Simulation summary

1. monoclinic LaSe2(100) (P2_1/c, monoclinic), terminated by Se over La, from the bulk band edges: r²SCAN+rVV10 ionization energy 5.27 eV
2. tetragonal SrZnSbF(101) (P4/nmm, tetragonal), terminated by Sb over ZnF, from the bulk band edges: HSE06 ionization energy 4.39 eV
3. monoclinic Ba2LaMoO6(001) (C2/m, monoclinic), terminated by a half-occupied layer of La over O, from the bulk band edges: r²SCAN+U (remark: The ionisation energy lies outside the usual range, so it may be wrong) ionization energy 1.57 eV
4. monoclinic Li3Ba2NbN4(100) (C2/c, monoclinic), terminated by Li over Ba, from the bulk band edges: r²SCAN ionization energy 2.68 eV
5. C28H28Cu2I2N6S2 (P-1), (01-1) surface, ending in 2 H (out of C2H2) over 2 C (out of C2H2) and C2H2, from the bulk band edges: r²SCAN+rVV10 ionization energy 4.35 eV
6. triclinic C30H28Co2N6O10(10-1) (P-1, triclinic), terminated by H (out of C3H3) over O (out of CNO), a half-occupied layer of H, H, O, H (out of CH), N (out of CNO), O (out of C2O), CoH (out of CoHN2), CH (out of C3H3), C2O (out of C2H3O), 2 C, CH (out of CH2) and C, from the bulk band edges: HSE06 ionization energy 5.42 eV
7. Ta2VO6 (P42/mnm), (001) surface, ending in half a plane of VO2 over TaO2, from the bulk band edges: r²SCAN+U ionization energy 4.24 eV
8. orthorhombic C8H6Br2CdN4(011) (Cmcm, orthorhombic), terminated by 2 H over 4 H, from the bulk band edges: r²SCAN+rVV10 ionization energy 6.50 eV
9. tetragonal Ca2ZnN2(001) (I4/mmm, tetragonal), terminated by Ca over N, from the bulk band edges: HSE06 ionization energy 2.47 eV
10. orthorhombic LiLa4CuO8(010) (Cmmm, orthorhombic), terminated by O over O and 2 La, from the bulk band edges: r²SCAN ionization energy 4.87 eV
11. monoclinic Mn2VO3(PO4) (Cm, monoclinic), (010) face, terminated by Mn over O, from the bulk band edges: HSE06 ionization energy 6.15 eV
12. schafarzikite-type MnSb2O4(210), terminated by SbO2 over SbO2, O, Sb (out of SbO), O, Mn2Sb2, O, O, O (out of SbO), O, 2 O (out of SbO2), Sb (out of SbO2) and 2 Mn, from the bulk band edges: HSE06 ionization energy 6.44 eV
13. cubic ordered In0.75Ga0.25P(210) (P-43m, cubic), terminated by P over InGa, from the bulk band edges: HSE06 ionization energy 5.33 eV
14. orthorhombic SrV3O7(101) (Pmmn, orthorhombic), terminated by O (out of VO) over 2 O, Sr, V (out of VO) and 2 O, from the bulk band edges: r²SCAN+U ionization energy 5.40 eV
15. orthorhombic LaGaOSe2(010) (Pca2_1, orthorhombic), terminated by Se over Ga, from the bulk band edges: r²SCAN ionization energy 6.95 eV
16. monoclinic Ag2HgSnTe2Se2(100) (C2, monoclinic), terminated by a half-occupied layer of Ag over Te, from the bulk band edges: r²SCAN+rVV10 ionization energy 4.97 eV
17. BaSrTi2O6 (P4/mmm), (101) surface, ending in half a plane of BaO over TiO2, from the bulk band edges: r²SCAN ionization energy 5.66 eV
18. cubic Bi12SnO20(310) (I23, cubic), terminated by Bi (out of Bi2O4) over a half-occupied layer of O, O, 2 O, a half-occupied layer of O, BiO4 (out of Bi2O4) and Bi2O, from the bulk band edges: r²SCAN ionization energy 5.34 eV
19. RbAuUSe3 (Cmcm), (011) surface, ending in Au over Se, from the bulk band edges: r²SCAN+rVV10 ionization energy 4.85 eV
20. Ca3MgTe4 (Cmmm), (010) surface, ending in CaMgTe2 over Ca2Te2, from the bulk band edges: HSE06 ionization energy 5.21 eV
21. BaMnO(BO3) (Pnma), (001) surface, ending in O over B, 2 O, Ba and O, from the bulk band edges: HSE06 ionization energy 5.65 eV
22. triclinic SnP2O7(100) (P-1, triclinic), terminated by 2 O over O, from the bulk band edges: HSE06 ionization energy 10.22 eV
23. clinopyroxene MnGeO3(110), terminated by O over Mn, from the bulk band edges: r²SCAN+U ionization energy 5.91 eV
24. monoclinic Bi2AsS2(100) (C2/m, monoclinic), terminated by S over Bi and As, from the bulk band edges: r²SCAN+rVV10 ionization energy 5.18 eV
25. Rb3V2Br9 (P63/mmc), (10-11) surface, ending in Br over Rb, from the bulk band edges: r²SCAN+U+rVV10 ionization energy 5.81 eV
26. monoclinic NiMnO2F2(010) (P2/c, monoclinic), terminated by 2 F over Ni, from the bulk band edges: r²SCAN+U ionization energy 6.83 eV
27. tetragonal ordered Mg0.5Cd0.5Te(100) (P-4m2, tetragonal), terminated by CdTe over MgTe, from the bulk band edges: r²SCAN+rVV10 ionization energy 5.94 eV
28. monoclinic Ca2MnHfO6(10-1) (P2_1/c, monoclinic), terminated by O over O and O, from the bulk band edges: r²SCAN+U ionization energy 6.55 eV
29. triclinic C14H8N2O6U(101) (P-1, triclinic), terminated by a half-occupied layer of O2H2 over 2 H, from the bulk band edges: HSE06 ionization energy 6.34 eV
30. Ge3O4 (P42/mbc), (100) surface, ending in Ge (out of GeO2) over 2 O (out of GeO2) and Ge, from the bulk band edges: r²SCAN ionization energy 4.95 eV
31. monoclinic Hg2P3Cl(11-1) (C2/c, monoclinic), terminated by Hg over Cl, from the bulk band edges: r²SCAN ionization energy 5.81 eV
32. příbramite (CuSbSe2) (Pnma), (001) surface, ending in CuSe over Se, from the bulk band edges: r²SCAN+rVV10 ionization energy 5.48 eV; vs measured: CuSbSe2 (Pnma): ionisation energy 4.88 eV (hydrazine solution-processed film)